According to DFT-r2SCAN, orthorhombic MgRu₅Al₆ (#71) has a second-order elastic constant C11 of 352 GPa, a second-order elastic constant C12 of 104 GPa, a second-order elastic constant C13 of 97.3 GPa, a second-order elastic constant C22 of 300 GPa, a second-order elastic constant C23 of 144 GPa and a second-order elastic constant C33 of 332 GPa.
At the DFT-r2SCAN level, triclinic Cs₂Li₂SiO₄ (#2) shows a second-order elastic constant C44 of 23.3 GPa, a second-order elastic constant C55 of 23.3 GPa, a second-order elastic constant C66 of 23.4 GPa, a second-order elastic constant C14 of -0.8 GPa, a second-order elastic constant C15 of 5.0 GPa and a second-order elastic constant C16 of -1.8 GPa.
At the r2SCAN+rVV10 level, In2Te3 (C2/m) shows a second-order elastic constant C46 of 2.2 GPa.
According to r2SCAN+rVV10, Ca2P (Fm-3m) has a second-order elastic constant C11 of 118 GPa, a second-order elastic constant C12 of 15.2 GPa and a second-order elastic constant C44 of 21.9 GPa.
At the DFT-r2SCAN level, Ho3ScO6 (R-3) shows a second-order elastic constant C15 of 9.2 GPa.
At the r2SCAN+rVV10 level, triclinic KTe₂F₉ (#2) shows a second-order elastic constant C44 of 14.3 GPa, a second-order elastic constant C55 of 12.7 GPa, a second-order elastic constant C66 of 14.2 GPa, a second-order elastic constant C14 of 3.6 GPa, a second-order elastic constant C15 of 3.8 GPa and a second-order elastic constant C16 of -1.4 GPa.
At the r2SCAN+rVV10 level, vacancy-ordered double perovskite Cs₂TeBr₆ shows a second-order elastic constant C11 of 23.4 GPa, a second-order elastic constant C12 of 11.4 GPa and a second-order elastic constant C44 of 11.0 GPa.
At the DFT-r2SCAN level, Ca(PF6)F (P-1) shows a second-order elastic constant C45 of -2.6 GPa, a second-order elastic constant C46 of 4.1 GPa and a second-order elastic constant C56 of -2.2 GPa.
At the DFT-r2SCAN level, tetragonal Ta₄CrFe₃ (#123) shows a second-order elastic constant C11 of 363 GPa, a second-order elastic constant C12 of 146 GPa, a second-order elastic constant C13 of 141 GPa, a second-order elastic constant C33 of 334 GPa, a second-order elastic constant C44 of 78.9 GPa and a second-order elastic constant C66 of 78.0 GPa.
According to DFT-r2SCAN, orthorhombic Dy₂Al (#62) has a second-order elastic constant C11 of 95.9 GPa, a second-order elastic constant C12 of 30.1 GPa, a second-order elastic constant C13 of 32.7 GPa, a second-order elastic constant C22 of 104 GPa, a second-order elastic constant C23 of 53.4 GPa and a second-order elastic constant C33 of 90.3 GPa.
At the DFT-r2SCAN level, Zr2N2S (P-3m1) shows a second-order elastic constant C11 of 288 GPa, a second-order elastic constant C12 of 139 GPa, a second-order elastic constant C13 of 101 GPa, a second-order elastic constant C33 of 266 GPa, a second-order elastic constant C44 of 99.1 GPa and a second-order elastic constant C14 of 20.8 GPa.
At the r2SCAN+U level, monoclinic NaVF₄ (#14) shows a second-order elastic constant C46 of -2.2 GPa.
At the DFT-r2SCAN level, trigonal Ta₃NbIn₂C₂ (#156) shows a second-order elastic constant C11 of 320 GPa, a second-order elastic constant C12 of 88.6 GPa, a second-order elastic constant C13 of 132 GPa, a second-order elastic constant C33 of 307 GPa, a second-order elastic constant C44 of 119 GPa and a second-order elastic constant C14 of -0.6 GPa.
According to DFT-r2SCAN, Péligot's salt (KCrO₃Cl) has a second-order elastic constant C44 of 8.4 GPa, a second-order elastic constant C55 of 3.3 GPa, a second-order elastic constant C66 of 8.3 GPa, a second-order elastic constant C15 of 2.9 GPa, a second-order elastic constant C25 of 1.3 GPa and a second-order elastic constant C35 of -0.2 GPa.
According to DFT-r2SCAN, tetragonal Sc₃Ni₂Zn (#123) has a second-order elastic constant C11 of 166 GPa, a second-order elastic constant C12 of 77.1 GPa, a second-order elastic constant C13 of 69.9 GPa, a second-order elastic constant C33 of 156 GPa, a second-order elastic constant C44 of 51.7 GPa and a second-order elastic constant C66 of 52.8 GPa.
According to DFT-r2SCAN, orthorhombic PdAu₂Al₆ (#71) has a second-order elastic constant C44 of 50.6 GPa, a second-order elastic constant C55 of 31.1 GPa and a second-order elastic constant C66 of 51.0 GPa.
At the DFT-r2SCAN level, orthorhombic Mg₃PdGa (#59) shows a second-order elastic constant C44 of 17.1 GPa, a second-order elastic constant C55 of 39.6 GPa and a second-order elastic constant C66 of 29.3 GPa.
At the DFT-r2SCAN level, monoclinic Cu₂Al₂TeS₃ (#5) shows a second-order elastic constant C11 of 127 GPa, a second-order elastic constant C12 of 63.8 GPa, a second-order elastic constant C13 of 46.5 GPa, a second-order elastic constant C22 of 107 GPa, a second-order elastic constant C23 of 60.0 GPa and a second-order elastic constant C33 of 118 GPa.
According to r2SCAN+U, triclinic CrTa₂O₅N (#1) has a second-order elastic constant C11 of 300 GPa, a second-order elastic constant C12 of 204 GPa, a second-order elastic constant C13 of 161 GPa, a second-order elastic constant C22 of 297 GPa, a second-order elastic constant C23 of 161 GPa and a second-order elastic constant C33 of 480 GPa.
At the r2SCAN+U level, cubic Y₂Mn₂O₇ (#227) shows a second-order elastic constant C11 of 360 GPa, a second-order elastic constant C12 of 128 GPa and a second-order elastic constant C44 of 124 GPa.
According to DFT-r2SCAN, orthorhombic Zr₃AsN (#63) has a second-order elastic constant C11 of 284 GPa, a second-order elastic constant C12 of 118 GPa, a second-order elastic constant C13 of 115 GPa, a second-order elastic constant C22 of 227 GPa, a second-order elastic constant C23 of 118 GPa and a second-order elastic constant C33 of 330 GPa.
According to DFT-r2SCAN, triclinic Ba₃(VO)₂(PO₄)₄ (#2) has a second-order elastic constant C11 of 125 GPa, a second-order elastic constant C12 of 35.0 GPa, a second-order elastic constant C13 of 33.8 GPa, a second-order elastic constant C22 of 109 GPa, a second-order elastic constant C23 of 40.7 GPa and a second-order elastic constant C33 of 96.7 GPa.
At the DFT-r2SCAN level, orthorhombic IrB (#63) shows a second-order elastic constant C11 of 520 GPa, a second-order elastic constant C12 of 159 GPa, a second-order elastic constant C13 of 264 GPa, a second-order elastic constant C22 of 287 GPa, a second-order elastic constant C23 of 72.6 GPa and a second-order elastic constant C33 of 344 GPa.
According to DFT-r2SCAN, monoclinic SrLaN₄ (#5) has a second-order elastic constant C46 of 23.5 GPa.